## gallium nitride/a-Zr0.9Ba0.1O1.9 interface
r2SCAN with hybrid band edges results
remark: a learned potential made the glass; this method failed a lab check: barrier for electrons
conduction-band offset (insulator minus the semiconductor): 1.46 eV

## P63/mcm Zr5Si3(10-10) on Fm-3m CaS(100)
r2SCAN+rVV10 results
minimum atom–atom distance between film and substrate: 2.69 Å
interfacial dipole: 1.62 eV

## dimolybdenum nitride (001) [I41/amd] contact to zinc aluminum telluride (100) [I-4]
r2SCAN+rVV10 with HSE06 band edges results
remark: this method failed a lab check: a barrier's change between two metals on one substrate
Schottky barrier height for electrons: 1.39 eV
Schottky barrier height for holes: 0.803 eV

## Fm-3m Pb(110) on Ia-3 Dy2O3(110)
r2SCAN+rVV10 results
minimum atom–atom distance between film and substrate: 2.34 Å
interfacial dipole: 1.42 eV

## PtSeS/zirconium disulfide bilayer
r2SCAN+rVV10 with HSE06 band edges results
remark: this method failed a lab check: barrier for holes
valence-band offset (bottom layer minus the top layer): -0.248 eV

## F-43m NbFeSb(100) on Pbam PbZrO3(001)
r2SCAN+rVV10 with HSE06 band edges results
valence-band offset (film minus the substrate): 1.76 eV
conduction-band offset (film minus the substrate): -0.518 eV

## film of lanthanum zirconate (110) [Fd-3m] on tribarium silicate (112) [I4/mcm]
r2SCAN+rVV10 with HSE06 band edges results
valence-band offset (film minus the substrate): -1.11 eV
conduction-band offset (film minus the substrate): -0.501 eV

## argon(110) [Fm-3m]/CaPtO3(110) [Cmcm]
r2SCAN+rVV10 results
work of separation: 0.188 J/m²
minimum atom–atom distance between film and substrate: 3.07 Å
interfacial dipole: -0.246 eV

## Im-3m Mo(100) on Ia-3 Lu2O3(100)
r2SCAN+rVV10 results
minimum atom–atom distance between film and substrate: 1.97 Å
interfacial dipole: 2.34 eV

## aluminum(110) [Fm-3m]/AgCu2PS4(110) [Pmn21], coincidence cell 4
r2SCAN+rVV10 results
minimum atom–atom distance between film and substrate: 2.23 Å
interfacial dipole: -0.339 eV

## Rh(001) on MgCO3(10−14) (calcite structure)
r2SCAN+rVV10 with HSE06 band edges results
Schottky barrier height for electrons: 2.95 eV

## Im-3m V(100) on P4/mmm BaNb4O6(001)
r2SCAN+rVV10 results
work of separation: 3.84 J/m²
minimum atom–atom distance between film and substrate: 1.95 Å
work function of the film minus that of the substrate: 0.730 eV

## Ti2AlC(0001) [P63/mmc]/ZrMo2(111) [Fd-3m], coincidence cell 3
r2SCAN+rVV10 results
work of separation: 4.90 J/m²
minimum atom–atom distance between film and substrate: 2.61 Å
work function of the film minus that of the substrate: 0.0699 eV

## lithium orthoniobate (100) [I-43m]/KErS2(10-14) [R-3m]
r2SCAN+rVV10 results
work of separation: 0.565 J/m²
minimum atom–atom distance between film and substrate: 2.38 Å
interfacial dipole: -0.647 eV

## gold(110) [Fm-3m]/AlGaAs2(112) [P-4m2] [zincblende (110)], coincidence cell 2
r2SCAN+rVV10 results
remark: this method failed a lab check: work of separation
work of separation: 1.38 J/m²

## dicalcium germanide (100) [Pnma]/dicalcium silicide (100) [Pnma], coincidence cell 2
r2SCAN+rVV10 results
work of separation: 1.71 J/m²
minimum atom–atom distance between film and substrate: 3.05 Å
interfacial dipole: 0.0541 eV

## aluminum(110) [Fm-3m]/disilicon dinitride oxide (110) [Cmc21], coincidence cell 2
r2SCAN+rVV10 results
remark: this method failed a lab check: work of separation
work of separation: 1.66 J/m²

## titanium ditelluride (0001) [P-3m1]/gallium nitride (111)A [F-43m]
r2SCAN+rVV10 results
minimum atom–atom distance between film and substrate: 1.94 Å
interfacial dipole: 0.151 eV

## Im-3m Nb(111) on Pnma BaCu2S2(001)
r2SCAN+rVV10 results
minimum atom–atom distance between film and substrate: 2.46 Å
interfacial dipole: -1.36 eV

## strontium zirconate/SrHf0.75Sn0.25O3 heterostructure on KTaO3(001)
a dielectric-dependent hybrid+SOC results
valence-band offset (first layer minus the second layer): 0.00216 eV
theoretical Eg(first layer): 5.90 eV
theoretical Eg(second layer): 6.82 eV

## film of indium nitride (11-20) [P63mc] on boron phosphide (111)B [F-43m]
r2SCAN+rVV10 with HSE06 band edges results
valence-band offset (film minus the substrate): -0.543 eV
conduction-band offset (film minus the substrate): -1.81 eV

## film of bismuth tantalate (110) [Pnna] on aluminum nitride (10-10) [P63mc], coincidence cell 2
r2SCAN+rVV10 with HSE06 band edges results
valence-band offset (film minus the substrate): -0.772 eV
conduction-band offset (film minus the substrate): -2.20 eV

## K0.5Na0.5Ta0.5Nb0.5O3/La0.5Bi0.5Ga0.25Sc0.75O3 heterostructure on SrTiO3(001)
a dielectric-dependent hybrid+SOC results
remark: this method failed a lab check: barrier for electrons
conduction-band offset (second layer minus the first layer): 1.27 eV

## nickel disilicide on top of cadmium selenide (000-1)
r2SCAN with HSE06 band edges results
remark: this method failed a lab check: a barrier's change between two contacts on one III–V crystal; this method failed a lab check: a barrier's change between two nitrides or other such compounds on Si or Ge
Schottky barrier height for electrons: 0.603 eV
Schottky barrier height for holes: 0.812 eV